DFT results

[r²SCAN] SrAlGe (P-6m2): unscreened Drude plasma frequency ħω_p = 4.05 eV, minimum principal-axis bare plasma energy ħω_p,min = 3.39 eV, energy of the lowest plasmon mode = 12.57 eV, interband threshold energy Eib = 0.80 eV, solar absorptance αs (opaque) = 57 %, fraction of daylight transmitted by a 10-nm-thick film = 36 %
[r²SCAN] AgAuIn4 (P4/mmm): unscreened Drude plasma frequency ħω_p = 7.50 eV, minimum principal-axis bare plasma energy ħω_p,min = 7.42 eV, energy of the lowest plasmon mode = 9.93 eV, localised surface plasmon Q factor (−ε1/ε2) for 633 nm light = 0.66, solar absorptance αs (opaque) = 21 %, fraction of daylight transmitted by a 10-nm-thick film = 13 %